DFT results

At the transition-state theory on HSE06-D3(BJ)//r2SCAN+rVV10 level, the reaction PH3(g) → PH2* + H* (dissociative adsorption; PH2 goes to the Si atom and H to the Ge atom) at the two atoms of one dimer (bare Si and bare Ge) on clean Si0.5Ge0.5(001)-(2×1) at the in-plane lattice constant of Si (−2.0% strain) (lateral cell area of 2.36 nm²) (remark: r2SCAN+rVV10 missed its lab check on barriers; one random arrangement of the alloy) shows a log10 of the rate coefficient in s⁻¹ for crossing the barrier out of the adsorbed state at 800 °C of 8.1 and a log10 of the rate coefficient in s⁻¹ for crossing the barrier out of the adsorbed state at 1000 °C of 8.8. At the DFT (PBEsol) level, N_i in zircon-type ZrSiO4 (in the lowest-energy configuration along its migration path) (remark: not checked against measurements) shows a min eig(Pij), elastic dipole tensor, q = +3, EF − E_VBM = 0 (positive for expansion) of 2.5 eV, a P2 (principal elastic dipole components ordered P1 ≤ P2 ≤ P3, positive = expansive), q = +3, EF = E_VBM of 12.3 eV and a highest principal component of the elastic dipole tensor, P_max (charge state +3, Fermi level at the valence band maximum, positive for expansion of the host) of 18.0 eV. At the DFT (r2SCAN) level, an O atom (bonded to 1 Ga and 3 Zn; 3.30 Å from the defect) at interstitial H (charge -1; as a hydroxyl; nearest metals Zn at 2.4 Å, Ga at 2.5 Å, Ga at 2.6 Å, Zn at 2.6 Å and Ga at 2.9 Å) in amorphous gallium-zinc oxide (1:1 Ga:Zn) (remark: such values missed their lab check; a learned potential made the glass; metals trap two of the electrons) shows an electric quadrupole coupling constant C_Q of the O-17 nucleus of -1.61 MHz and a quadrupole asymmetry parameter η of 0.85. According to DD-r2SCAN, Au_Hf in ordered Hf0.5Zr0.5O2 (No. 7) (total magnetic moment 1 μB for q = -4 and 0 μB for q = -5, metastable configuration at q = -4) (remark: one charge is never the lowest (negative U); it has rearranged away from the named sites; an unsure charge correction) has a (-4/-5) transition level above the valence band of 4.03 eV and a (-4/-5) transition level below the conduction band of 2.30 eV. At the HSE06 ΔSCF on r2SCAN+rVV10 geometries level, a Mo atom (in ClMoO2; bonded to 2 O and Cl, and to Si of the surface) of reacted MoO2Cl2 (split into ClMoO2 (on Si) and Cl (on Si)) on clean silicon (111) surface with its 2×2 adatom–rest-atom reconstruction (0.65 nm⁻² coverage) (remark: its lab check passed, but had no case like this; the real surface's full reconstruction is left out; its calibration, in a metal, may not carry over; other products may be lower; less sure, as electrons probably drifted into a level that the hole pulls down; about the mean of a spin-split line; less sure for a transition metal in a compound) shows a Mo 3d5/2 binding energy (referenced to the vacuum level of the adsorbate-free surface, calibrated to one measured line) of 234.00 eV. At the ωB97X-D3(BJ) level, gaseous S(NEt2)2⁻ (doublet, in loosely held pieces, anion of: bis(diethylamido)sulfur) (remark: the ion is at best metastable) shows a zero-point vibrational energy (ZPVE) of 7.499 eV. At the PBEsol on HSE06 geometries level, the (Mg_In–Ti_In) defect complex in cubic In2O3 (charge +1, spin 1/2, on the In site with 6 O at a mean 2.18 Å and the In site with 6 O at a mean 2.19 Å, about C1 symmetry, nucleus: In with 5 O at 2.10 to 2.20 Å, 2.63 Å from the atom with the most spin) (remark: a lower, rearranged state exists; the isotropic part lacks core polarization) shows an isotropic part of the ¹¹⁵In hyperfine interaction of -79.8 MHz and an axial hyperfine parameter b for indium-115 (with A∥ = a + 2b) of 1.43 MHz. According to PBEsol ΔSCF on r2SCAN geometries, Tc on Ga's site in zinc-blende GaP (charge 0, atom: Ga with 4 P at 2.36 to 2.38 Å, 3.9 Å from the defect) (remark: such values missed their lab check, which had only other elements; one k-point can split like atoms by about 0.3 eV) has a Ga 2p core-level shift (CLS) referenced to the ideal bulk crystal of -0.12 eV. According to DFT (r2SCAN), a Ga atom (bonded to 5 O; to 6 O without the defect; 3.91 Å from the defect) at interstitial H (charge +1; as a hydroxyl; nearest metals Ga at 2.5 Å, Ga at 2.5 Å, Ga at 3.3 Å, Zn at 3.4 Å and Ga at 3.5 Å) in amorphous In-Ga-Zn oxide (In:Ga:Zn = 1:3:2) (remark: such values missed their lab check; a learned potential made the glass) has a nuclear quadrupole coupling constant C_Q of ⁷¹Ga of 12.7 MHz and a quadrupole asymmetry parameter η of 0.67. At the RPBE level, F segregant at the Σ11 (332)[1-10] STGB in fcc Cu (area per solute atom of 1.20 nm²) (remark: only its sign in r2SCAN was checked against measurements) shows a Rice-Wang strengthening energy per solute atom (positive = strengthening, negative = embrittling), solute in its most stable site on either fracture surface of -1.89 eV. According to ωB97X-D3(BJ), gaseous FeCpEt(CO)2⁺ (doublet, cation of: dicarbonyl(cyclopentadienyl)(ethyl)iron) has a distance from the Fe centre to the nearest ligand C atom of 1.827 Å, a longest Fe(center)–C(ligand) distance of 2.163 Å, a C-Fe-C bond angle (min.) of 79 deg, a maximum bond angle θ(C-Fe-C) of 98 deg, a C-Fe-Cp angle (min.) of 124 deg and a maximum C–Fe–Cp angle of 127 deg. According to HSE06//r2SCAN+rVV10, the removal of one surface atom as CH4(g) on monolayer-H-terminated 4H-SiC(0001), one H per surface Si atom, after adsorbing 12.2 H per nm² (A = 0.98 nm² per surface cell) (remark: not checked against measurements; a rebuilt layer, which a real surface needn't reach; an upper bound; on the hexagonally stacked one of this polytype's two terraces) has a lowest-energy removal cost among the sites examined, any ligands taken off the surface of 1.60 eV.